First-principles data

Formula	Space group	System	Method	V/N [Å³/atom]
Ba2La4SO7	R3m	-	DFT (r2SCAN)	21.6
ordered Sr0.5Ca0.5Al2O4	Pm	-	vdW-DF	11.4
CsPSSe2	Immm	+1.6% [100] uniaxial strain	MS1	37.2
CaAg3Ga2	Cmmm	-	DFT (LDA)	18.3
NiAu4Li	P4/mmm	-	DFT-PBEsol	15.1
ordered Sr0.5Ca0.5AgAuSi2	C222	-	mBEEF	19.2
pseudocubic Si3P4	P-43m	-0.75% isotropic strain within the (110) plane	MACE-MPA-0+D3(BJ) (machine-learned potential)	18.0
full-Heusler ZrRu2Sn	-	-	optPBE-vdW	17.1
LiPbAs	P4/nmm	-	PET-OMAD-S+D3(BJ) (machine-learned potential)	20.3
ordered Mg0.5Zn0.5BeSe1.5S0.5	Cm	-	PET-OMat-S (machine-learned potential)	20.2
Ti4C3O	Cmmm	-	PET-OMAD-S (machine-learned potential)	9.8
Lu3CuO6	P-1	+3% uniaxial strain along [100]	MACE-MPA-0 (machine-learned potential)	12.5
Sc4Pt4Bi3Sb	P-43m	-	DFT-PBEsol	22.0
ordered Mg0.5Zn0.5SnAs2	Pc	-	DFT (r2SCAN)	26.5
La3FeSb	P4mm	-	r2SCAN-L	28.9
NaInTiF6	P312	-	DFT-PBEsol	17.1